According to r²SCAN, Sn3O(PO4)3 in #11 has a formation energy of -2.03 eV per atom.

According to r²SCAN, PbCl2-type YbH2 has a shear modulus of 41.9 GPa, a Young's modulus of 102 GPa, a Poisson ratio of 0.22, a density of 8.84 g/cm³, a hydrostatic bulk modulus of 59.6 GPa and a universal anisotropy index of 0.04. When it is measured, the density is 8.09 g/cm³ (orthorhombic) and the bulk modulus is 40.2 GPa (orthorhombic Pnma, Murnaghan equation of state, high-pressure XRD).

According to r²SCAN, YScO2Se in #11 has a shear modulus of 42.1 GPa, a Young's modulus of 109 GPa, a Poisson ratio of 0.30, a density of 4.73 g/cm³, a hydrostatic bulk modulus of 81.7 GPa and a universal anisotropy index of 2.3.

According to r2SCAN+rVV10, C32H20Cu2Mo4N4O17 in #2 has an electrons per atom (filled shells, Mo 4d) of 3.4, a band centre from the valence band top (filled shells, Mo 4d) of -4.49 eV, an electrons per atom (filled shells, C 2p) of 2.7, a band centre from the valence band top (filled shells, C 2p) of -5.16 eV, an electrons per atom (filled shells, O 2p) of 4.7 and a band centre from the valence band top (filled shells, O 2p) of -2.98 eV.

At the r²SCAN level, the Y-Ni-Pd compound Y4Ni3Pd in #6 shows an elastic constant (C11) of 106 GPa, an elastic constant (C12) of 87.4 GPa, an elastic constant (C13) of 54.0 GPa, an elastic constant (C22) of 106 GPa, an elastic constant (C23) of 82.5 GPa and an elastic constant (C33) of 99.8 GPa.

At the r²SCAN level, the Ni-Al compound NiAl2 in #139 shows an electrons per atom (filled shells, Ni 3d) of 8.9, a band centre from the Fermi level (filled shells, Ni 3d) of -2.42 eV, an electrons per atom (filled shells, Al 3p) of 2.2 and a band centre from the Fermi level (filled shells, Al 3p) of -3.52 eV.

At the r²SCAN level, the Ba-Ag-In-Sn compound BaAgIn2Sn in #44 shows an electrons per atom (filled shells, Ba 5p) of 6.0, a band centre from the Fermi level (filled shells, Ba 5p) of -14.03 eV, an electrons per atom (filled shells, Ag 4d) of 9.8, a band centre from the Fermi level (filled shells, Ag 4d) of -4.84 eV, an electrons per atom (filled shells, In 5s) of 1.2 and a band centre from the Fermi level (filled shells, In 5s) of -5.91 eV.

At the r2SCAN+rVV10 level, LiTlReCl6 in P-31c shows an electron density of states mass of 9.0 m_e, an effective density of conduction states at 300 K of 6.8e+20 per cm³, a distance to the next conduction band of its spin of 0.00 eV, a hole mass of 3.9 m_e, a hole density of states mass of 3.4 m_e and an effective density of valence states at 300 K of 1.5e+20 per cm³.